Calculated properties

Formula	Space group	Case	Method	Result
Mg4Si	Pmmm	-	r2SCAN	theoretical band gap E<sub>g</sub> 0.0 eV
CsRbAu<sub>2</sub>	R-3m	compare: mixture	PBEsol	volume V from the PBE functional revised for solids (PBEsol) 42.66 A^3/atom; PBEsol formation energy -0.070 eV per atom
CaSn2	R-3m	-	PBEsol	atomic volume 31 A^3/atom
Li<sub>4</sub>Ga<sub>3</sub>AlGe<sub>4</sub>	P-4m2	-	r2SCAN	E<sub>form</sub> -0.3 eV per atom
TiMnRuGa (110)	F-43m	-	r2SCAN+rVV10	E<sub>vac</sub> − E<sub>F</sub> 4.6 eV
ScAgC	P4/mmm	-	r2SCAN	atomic volume 15 A^3/atom
YFeC (103)	P4<sub>2</sub>/mmc	-	r2SCAN	E<sub>vac</sub> − E<sub>F</sub> 3.3 eV
Sr5La3Ga2V6O24	Cm	double counting: fixed, bands: r2scan, kelvin: 600	r2SCAN+DMFT at 600 K with a fixed double counting	spectral weight on magnetic ions normalised to the total at the poorer edge of the DMFT energy gap, assigned 0 if there is no gap or a broad band sets it 0.00 %